First-principles data

According to r2SCAN+rVV10, dimethylbis(methylcyclopentadienyl)hafnium adsorbed on a full inhibitor layer of aniline (bound by aniline → C6H6N* + ½ H2; 2.0 per nm²) on bare W(110) (1.48 nm² cell) has a minimum C(molecule)–W(surface) distance of 2.75 Å, a vertical position of the precursor's Hf atom relative to the topmost non-hydrogen atom of the unperturbed layer, positive above of 2.5 Å and a net Bader charge on the adsorbed molecule of -0.08 e.